Calculated properties

According to r²SCAN with a full core hole, an O atom (neighbours Ga at 1.86 Å (which has 4 O), Zn at 1.98 Å (4 O), Zn at 2.24 Å (4 O), In at 2.25 Å (5 O); 2.43 Å from the defect) at an O vacancy (charge +2; the missing O was bonded to 2 In, 1 Ga and 1 Zn; nearest metals Ga at 2.1 Å, In at 2.4 Å, Zn at 2.6 Å, In at 2.8 Å and Zn at 3.2 Å) in a-InGaZnO4 (1 eV broadening, energy scale calibrated to ZnO's measured peak) (remark: not checked against measurements; a learned potential made the glass; includes a lasting rearrangement of the glass) has a σ_peak (O K-edge absorption, 1st of 3 peaks) of 1.17 Mb, a σ_abs at O K-edge peak 2 of 3 of 0.65 Mb and an oxygen K-edge X-ray absorption cross section at peak 3 of 3 of 0.34 Mb. According to r²SCAN with a full core hole, an O atom (neighbours Ga at 1.91 Å (which has 4 O), Zn at 2.01 Å (4 O), In at 2.26 Å (5 O), In at 2.28 Å (5 O); 2.14 Å from the defect) at an O vacancy (charge +2; the missing O was bonded to 1 In, 1 Ga and 2 Zn; nearest metals Zn at 2.0 Å, Ga at 2.1 Å, In at 2.3 Å, Zn at 2.8 Å and Zn at 3.0 Å) in In-Ga-Zn oxide (amorphous, 5:1:6 metal atomic ratio) (1 eV broadening, energy scale calibrated to ZnO's measured peak) (remark: not checked against measurements; a learned potential made the glass) has a σ_peak (O K-edge absorption, 1st of 2 peaks) of 1.12 Mb and a σ_abs at O K-edge peak 2 of 2 of 0.72 Mb. According to r²SCAN with a full core hole, an O atom (neighbours Ga at 1.87 Å (which has 4 O), Zn at 1.94 Å (4 O), Zn at 2.06 Å (4 O), Zn at 2.09 Å (4 O)) in amorphous In-Ga-Zn oxide (In:Ga:Zn = 2:1:2) (defect-free, quenched sample 4, rearranged to a lower form, 1 eV broadening, energy scale calibrated to ZnO's measured peak) (remark: not checked against measurements; a learned potential made the glass) has a σ_peak (O K-edge absorption, 1st of 2 peaks) of 1.29 Mb and a σ_abs at O K-edge peak 2 of 2 of 0.49 Mb. According to LAK with a full core hole on r²SCAN geometries, an O atom (neighbours In at 2.06 Å (which has 6 O), In at 2.11 Å (6 O), In at 2.17 Å (5 O)) in a-In2O3 (defect-free, quenched sample 3, 1 eV broadening, energy scale calibrated to ZnO's measured peak) (remark: not checked against measurements; a learned potential made the glass) has a σ_peak (O K-edge absorption, 1st of 3 peaks) of 1.01 Mb, a σ_abs at O K-edge peak 2 of 3 of 0.60 Mb and an oxygen K-edge X-ray absorption cross section at peak 3 of 3 of 0.64 Mb. At the r²SCAN with half a core hole level, an O atom (neighbours Zn at 2.08 Å (which has 4 O), In at 2.14 Å (5 O), In at 2.15 Å (5 O), In at 2.28 Å (6 O); 2.69 Å from the defect) at an O vacancy (charge 0; the missing O was bonded to 2 In and 2 Zn; nearest metals In at 1.4 Å, Zn at 1.8 Å, Zn at 2.6 Å, In at 2.6 Å and Zn at 3.1 Å) in amorphous In-Ga-Zn oxide (In:Ga:Zn = 5:1:3) (1 eV broadening, energy scale calibrated to ZnO's measured peak) (remark: not checked against measurements; a learned potential made the glass) shows a σ_peak (O K-edge absorption, 1st of 4 peaks) of 0.84 Mb, a σ_abs at O K-edge peak 2 of 4 of 1.04 Mb, an oxygen K-edge X-ray absorption cross section at peak 3 of 4 of 0.84 Mb and a σ_peak (O K-edge, peak 4 of 4) of 0.33 Mb. At the LAK with a full core hole on r²SCAN geometries level, the mean spectrum of 8 random O atoms in amorphous In-Ga oxide (In:Ga = 1:1) (defect-free, quenched sample 2, 1 eV broadening, energy scale calibrated to ZnO's measured peak) (remark: not checked against measurements; a learned potential made the glass) shows a σ_peak (O K-edge absorption, 1st of 2 peaks) of 0.88 Mb and a σ_abs at O K-edge peak 2 of 2 of 0.80 Mb. At the LAK with a full core hole on r²SCAN geometries level, an O atom (neighbours Zn at 1.83 Å (which has 3 O), Ga at 1.85 Å (4 O), Zn at 1.95 Å (5 O); 3.48 Å from the defect) at an O vacancy (charge +2; the missing O was bonded to 1 Ga and 2 Zn; nearest metals Zn at 2.4 Å, Zn at 2.5 Å, Ga at 3.0 Å, Zn at 3.6 Å and Zn at 3.6 Å) in In-Ga-Zn oxide (amorphous, 1:1:2 metal atomic ratio) (1 eV broadening, energy scale calibrated to ZnO's measured peak) (remark: not checked against measurements; a learned potential made the glass) shows a σ_peak (O K-edge absorption, 1st of 4 peaks) of 0.90 Mb, a σ_abs at O K-edge peak 2 of 4 of 0.90 Mb, an oxygen K-edge X-ray absorption cross section at peak 3 of 4 of 0.44 Mb and a σ_peak (O K-edge, peak 4 of 4) of 0.42 Mb. According to LAK with a full core hole on r²SCAN geometries, an O atom (neighbours Zn at 1.95 Å (which has 4 O), Zn at 1.97 Å (5 O), In at 2.29 Å (6 O), In at 2.52 Å (5 O)) in In-Ga-Zn oxide (amorphous, 4:2:3 metal atomic ratio) (defect-free, quenched sample 4, 1 eV broadening, energy scale calibrated to ZnO's measured peak) (remark: not checked against measurements; a learned potential made the glass) has a σ_peak (O K-edge absorption, 1st of 2 peaks) of 0.87 Mb and a σ_abs at O K-edge peak 2 of 2 of 0.85 Mb. At the r²SCAN with half a core hole level, an O atom (neighbours In at 2.08 Å (which has 5 O), In at 2.13 Å (6 O), In at 2.16 Å (5 O); 2.86 Å from the defect) at an O vacancy (charge 0; the missing O was bonded to 2 In and 2 Zn; nearest metals Zn at 1.6 Å, Zn at 1.9 Å, In at 2.1 Å, In at 2.5 Å and Ga at 3.4 Å) in amorphous In-Ga-Zn oxide (In:Ga:Zn = 2:1:1) (1 eV broadening, energy scale calibrated to ZnO's measured peak) (remark: not checked against measurements; a learned potential made the glass) shows a σ_peak (O K-edge absorption, 1st of 3 peaks) of 1.30 Mb, a σ_abs at O K-edge peak 2 of 3 of 0.81 Mb and an oxygen K-edge X-ray absorption cross section at peak 3 of 3 of 0.62 Mb. According to r²SCAN with a full core hole, the mean spectrum of 8 random O atoms in In-Ga-Zn oxide (amorphous, 2:2:1 metal atomic ratio) (defect-free, quenched sample 3, 1 eV broadening, energy scale calibrated to ZnO's measured peak) (remark: not checked against measurements; a learned potential made the glass) has a σ_peak (O K-edge absorption, 1st of 2 peaks) of 0.94 Mb and a σ_abs at O K-edge peak 2 of 2 of 0.71 Mb. According to r²SCAN with a full core hole, an O atom (of a hydroxyl; neighbours Zn at 1.96 Å (which has 5 O), Zn at 2.05 Å (4 O), In at 2.25 Å (5 O); H at 0.976 Å; 0.98 Å from the defect) at interstitial H (charge +1; as a hydroxyl; nearest metals Zn at 2.3 Å, Zn at 2.5 Å, In at 2.7 Å, Zn at 2.7 Å and In at 2.9 Å) in amorphous indium-zinc oxide (1:1 In:Zn) (1 eV broadening, energy scale calibrated to ZnO's measured peak) (remark: not checked against measurements; a learned potential made the glass; includes a lasting rearrangement of the glass) has a σ_peak (O K-edge absorption, 1st of 2 peaks) of 1.39 Mb and a σ_abs at O K-edge peak 2 of 2 of 0.47 Mb.